Within ωB97X-D3(BJ), the reactant complex of the gas-phase protolysis SiH2IOH + H2O → SiH2(OH)2 + HI (singlet) is found to have a H-I distance (bond that the reaction forms) of 2.93 Å and a H-I Mayer bond order (bond that the reaction forms) of 0.04.